Simulation summary

| compound | space group | case | method | remark | result |
|---|---|---|---|---|---|
| gas-phase electron-impact dissociative ionization SnCl$_2$(C$_2$H$_4$) + e⁻ → Cl⁺ + SnCl(C$_2$H$_4$) + 2e⁻ | - | - | CCSD(T)//ωB97X-D3(BJ) | not checked against measurements | thermodynamic energy threshold E$_{thr}$ at 0 K 16.66 eV |
| gas-phase reaction e + Mo(NH$_3$) → NH$_3$⁺ + Mo + 2e | - | - | r2SCAN-D4//ωB97X-D3(BJ) | not checked against measurements; a ground state's spin is unsure | thermodynamic energy threshold E$_{thr}$ at 0 K 10.16 eV |
| Al(CH3CH(CH2)CH3)3Cl adsorbed on the Al-terminated Al3Ta(110) surface | - | - | rev-vdW-DF2 | - | shortest interfacial Cl–Al bond, adsorbate Cl to surface Al 2.37 angstrom; r$_{max}$(Al–C), adsorbate-internal bonds 2.04 angstrom; maximum C-C bond length within the adsorbate 1.54 angstrom; intra-adsorbate Al–Cl bond length 2.40 angstrom |
| c-Si | - | point defect Fe$_{i}$ | DFT (r2SCAN) | a lower state may be missing | unpaired-electron count n$_{unp}$ at a net charge of +1 3; unpaired-electron count n$_{unp}$ at a net charge of 0 2; on-site magnetic moment of Fe in the +1 charge state, integrated over the PAW sphere 2.50 Bohr magnetons; on-site magnetic moment of Fe in the 0 charge state, integrated over the PAW sphere 2.00 Bohr magnetons |
| parallel-oriented vdW heterobilayer of PtS$_2$ on GaS whose stacking order changes from AbbA BcA to AbbA CaB by in-plane translation | - | site order bottom to top, uppercase = anion, coherently strained layers | r2SCAN+rVV10 | not checked against measurements | a 3.552 angstrom; biaxial strain Δa/a$_0$ of the GaS sheet -0.69 %; biaxial strain Δa/a$_0$ of the PtS$_2$ sheet 0.69 %; shift in the vacuum electrostatic potential step, Δ(V$_{above}$ − V$_{below}$) 104.3 mV; 2D switchable OOP polarization (half the absolute change in dipole moment per area) 0.462 pC/m; interlayer binding energy (in AbbA BcA stacking) 17.02 meV/Å² |
| C | Fd$\bar{3}$m | point defect Au$_{C}$, charge state 0, 3 unpaired spins | r2SCAN + T-matrix and Boltzmann transport | this method missed its lab check; leaves out scattering by the defect's spin or reorientation | number density of defects degrading the 300 K lattice thermal conductivity by 10% 1.4e+18 per cm³; number density of defects degrading the 300 K lattice thermal conductivity by 50% 1.8e+19 per cm³ |
| gas-phase dissociative electron attachment e⁻ + Ir(MeCp)(chd) → Ir(chd) + MeCp⁻ | - | chd: 1,3-cyclohexadiene | r2SCAN-D4//ωB97X-D3(BJ) | not checked against measurements | thermodynamic energy threshold E$_{thr}$ at 0 K 3.68 eV |
| densified a-SiO$_2$ | - | one Kr atom, at the saddle point of the hop through one cell's limiting aperture, a ring window of 8 Si and 8 O atoms, centered 1.69 Å from the closest atom of the undeformed glass, nearest contact Kr–O 2.60 Å | r2SCAN+rVV10 | the glass is a bond-switching model | ω$_{harm}$ of the guest (highest mode, fixed host) 220 cm^-1; guest harm. vib. freq. (2nd highest, glass fixed) 150 cm^-1 |
| NH$_2$/OH/NH-terminated amorphous Si$_2$N$_2$O (1.7, 3.4 and 3.4 groups/nm², respectively) | - | reaction N-H* + PCl3 → N-PCl2* + HCl, 1.18 nm² surface unit cell, gas-phase pressure of 10 Pa | transition-state theory on rev-vdW-DF2//r2SCAN+rVV10 | this method missed its lab check on sticking probabilities; its edge-sharing tetrahedra may be unusually reactive; one patch of a glass that a learned potential made; the adsorbed by-product has given its proton to another atom; the saddle covers only part of the step; the slab has a lower form | log10(k_−1/s⁻¹) for the reverse step at 250 °C 0.4 |
| O interstitial in amorphous In-Ga-Zn-O (In:Ga:Zn = 3:2:1) | - | at a site where it rests at charge 0 as a peroxide ion, with O bonded to Ga at 1.89 Å, Ga at 2.06 Å, and O bonded to Ga at 2.08 Å, In at 2.15 Å, In at 2.34 Å | HSE06 (relaxed in HSE06) | a learned potential made the glass; not checked against measurements, and a related check on crystals missed; one site in one model | trap depth E$_c$ − E$_t$ (0/−) 0.45 eV; trap depth E$_c$ − E$_t$ (−/2−) 0.91 eV; trap level E$_t$ − E$_v$ (0/2−) 1.92 eV; trap level E$_t$ − E$_v$ (0/−) 2.15 eV; trap level E$_t$ − E$_v$ (−/2−) 1.69 eV |
| the reaction CH3NH2* → CH3NH* + H* on Sc/Si-terminated ScSi(010) (axes c < a < b) | - | - | harmonic transition-state theory on optB88-vdW//rev-vdW-DF2 | the same calculation in rev-vdW-DF2 missed its lab check on barriers | log10(k$_{rev}$/s⁻¹) at 300 °C, per site at unit coverages -1.8; log10 of the probability of reaction per surface impingement from the gas at 300 °C -0.9 |
| a free-standing (10-10) film of 6 cation layers cut from wurtzite (P63mc) ZnO | - | 2×1 cell, with 1 × (O replaced by 2 F) on each face per 34 Å² cell | r2SCAN+rVV10 | not checked against measurements | ⟨d$_{bond}$⟩ in cation layer 1 from the surface (both faces averaged) 1.961 angstrom; ⟨d$_{bond}$⟩ in cation layer 2 from the surface (both faces averaged) 1.971 angstrom; ⟨d$_{bond}$⟩ in cation layer 3 from the surface (both faces averaged) 1.969 angstrom |